Relaxed structures from a DFT study of the reaction Ni(CH2CHCH2)2* → Ni(CH2CHCH2)(CH2CCH2)* + H* on Ni-terminated δ-Ni2Si(100) (axes b < a < c) precovered with 8.6 SiCl per nm²

They can include metastable forms and reference structures, such as a clean host or a free molecule. Learned potentials proposed many of the starting structures, and made any amorphous part.

A slab (Cl9Ni48Si33), relaxed in rev-vdW-DF2 with the first 32 atoms held:
90
Lattice="10.2355 0 0 -0.551 10.2207 0 0 0 27.5" pbc="T T F"
Ni 0.311 1.679 6
Ni 7.85 4.234 6
Ni 5.154 6.789 6
Ni 2.457 9.344 6
Ni 4.737 0.949 6.646
Ni 2.041 3.504 6.646
Ni 9.58 6.059 6.646
Ni 6.883 8.614 6.646
Si 9.008 0.055 6.872
Si 6.311 2.61 6.872
Si 3.615 5.165 6.872
Si 0.918 7.72 6.872
Si 2.542 1.332 7.232
Si -0.155 3.887 7.232
Si 7.384 6.443 7.232
Si 4.687 8.998 7.232
Ni 8.507 2.226 7.459
Ni 5.81 4.782 7.459
Ni 3.114 7.337 7.459
Ni 0.417 9.892 7.459
Ni 6.777 0.401 8.104
Ni 4.081 2.956 8.104
Ni 1.384 5.511 8.104
Ni 8.923 8.067 8.104
Ni 0.762 2.154 8.508
Ni 8.3 4.709 8.508
Ni 5.604 7.264 8.508
Ni 2.907 9.819 8.508
Ni 9.268 0.329 9.154
Ni 6.571 2.884 9.154
Ni 3.874 5.439 9.154
Ni 1.178 7.994 9.154
Si 5.003 1.213 9.284
Si 2.291 3.777 9.278
Si 9.827 6.341 9.346
Si 7.146 8.889 9.35
Si 6.057 5.088 9.715
Si 3.373 7.605 9.672
Si 0.699 10.147 9.693
Si 8.749 2.487 9.772
Ni 2.797 1.605 9.893
Ni 0.088 4.171 9.908
Ni 7.635 6.723 9.977
Ni 4.927 9.233 9.956
Ni 7.179 0.834 10.547
Ni 4.581 3.448 10.577
Ni 1.839 6.017 10.605
Ni 9.414 8.569 10.644
Ni 0.363 1.566 11.063
Ni 7.739 4.266 11.101
Ni 2.438 9.218 11.111
Ni 5 6.79 11.177
Ni 4.692 0.94 11.509
Ni 1.97 3.456 11.531
Ni 6.851 8.557 11.638
Ni 9.547 6.019 11.668
Si 9.006 0.044 11.923
Si 3.53 5.113 11.856
Si 0.918 7.651 11.916
Si 2.498 1.265 12.127
Si 6.244 2.563 12.089
Ni 8.47 2.195 12.199
Si 10.005 3.815 12.156
Si 7.314 6.346 12.235
Si 4.655 9.038 12.25
Ni 5.731 4.753 12.666
Ni 0.419 9.832 12.709
Ni 6.721 0.405 12.94
Ni 4.018 2.866 12.955
Ni 3.076 7.486 13.002
Ni 1.375 5.38 13.105
Ni 8.858 8.043 13.114
Si 4.816 6.397 13.815
Si 2.332 9.468 13.773
Si 2.065 3.345 13.906
Si 7.109 8.938 14.037
Si 9.797 6.249 14.074
Si 4.568 4.136 14.707
Si 0.073 8.654 14.737
Cl 0.809 2.151 15.068
Cl 3.877 0.386 15.205
Cl 7.457 0.55 15.183
Si 2.074 7.367 15.178
Si 2.478 5.135 15.461
Cl 6.013 7.664 15.467
Cl 8.799 5.246 15.589
Cl 5.654 3.548 16.371
Cl 9.689 9.337 16.593
Cl 2.84 8.016 17.047
Cl 1.836 4.478 17.325
